{"formula": "orthorhombic Pd5Pt6Sc", "sg": "Immm, no. 71", "xc": "r²SCAN", "interband ε2 averaged over 800–2500 nm": 65}